Computed values

DFT (PBEsol) run on YCuAl (space group P-62m, no. 189) finished: room-temperature resistivity = 26 μΩ cm